Calculated properties

ScRhAl (P-62m, hexagonal) by r²SCAN => DOS at EF 0.60 per eV per atom
La2PdGa3 (P63/mmc, hexagonal) by r²SCAN => DOS at EF 0.44 per eV per atom
NbZnGa2 (I-4m2, tetragonal) by r²SCAN => DOS at EF 0.31 per eV per atom
LaYIn6 (P-6m2, hexagonal) by r²SCAN => DOS at EF 0.36 per eV per atom
Ba2RhInN (P4/mmm, tetragonal) by r2SCAN+rVV10 => DOS at EF 0.59 per eV per atom
HfMnFe4 (F-43m, cubic) by r²SCAN => DOS at EF 0.61 per eV per atom
BiSc6Se4 (Cmcm, orthorhombic) by r²SCAN => DOS at EF 0.71 per eV per atom
Y2CH2 (P-3m1, trigonal) by r²SCAN => DOS at EF 0.055 per eV per atom
Y3ScCSb2 (Immm, orthorhombic) by r²SCAN => DOS at EF 0.57 per eV per atom
Pt3Cu6Au (P21/m, monoclinic) by r²SCAN => DOS at EF 0.34 per eV per atom
La2CuN (Cmcm, orthorhombic) by r²SCAN => DOS at EF 0.67 per eV per atom
CaLa2Mg9 (R-3m, rhombohedral) by r²SCAN => DOS at EF 0.74 per eV per atom